formula  system  theory  remark  result
MoS2 monolayer after addition of O at an areal density of 5.7 per square nanometre  recoil ejection of SO2 from the surface, kick along the outward normal to the group SO2 as a whole, which has 2 S-O and 1 S-Mo bonds to the surface and whose S lies 1.18 Å below the highest atom, 1.40 nm² cell at 0 K, one trajectory after a recoil of 3.316 eV, the departing fragment being the kicked atoms with any ligands that hung on them, less any that have broken away  r²SCAN molecular dynamics  may be off, as the trajectory didn't conserve energy well  E⊥ of the departing fragment at 18.86 fs 1.55 eV; E⊥ of the departing fragment at 51.03 fs 0.67 eV; E⊥ of the departing fragment at 102.03 fs 0.47 eV; E⊥ of the departing fragment at 153.03 fs 0.04 eV
initially bare Si(100), with buckled dimers (p(2×2)), then modified (added Cl: 8.5 per nm²)  recoil ejection of Cl from the surface, kick along the outward normal to the Cl atom, which has 1 Cl-Si bond to the surface and is outermost, 1.18 nm² cell at 0 K, one trajectory after a recoil of 4.509 eV, the departing fragment being the kicked atoms with any ligands that hung on them, less any that have broken away  r²SCAN molecular dynamics  may be off, as the trajectory didn't conserve energy well  E⊥ of the departing fragment at 306.46 fs 0.10 eV
reconstructed, initially unterminated m-HfO2(001) with S substituting for O (8.5 per nm²)  recoil ejection of HfS from the surface, kick along the outward normal to the group HfS as a whole with ligands that it shared with its neighbours, which has 2 Hf-O, 3 Hf-S and 1 S-Hf bonds to the surface and whose Hf lies 1.38 Å below the highest atom, 1.06 nm² cell at 0 K, one trajectory after a recoil of 15.58 eV, the departing fragment being the kicked atoms with any ligands that hung on them, less any that have broken away  r²SCAN molecular dynamics  -  E⊥ of the departing fragment at 127.84 fs 4.14 eV; E⊥ of the departing fragment at 154.84 fs 2.64 eV; E⊥ of the departing fragment at 196.84 fs 1.35 eV; E⊥ of the departing fragment at 238.84 fs 1.19 eV; E⊥ of the departing fragment at 289.84 fs 1.37 eV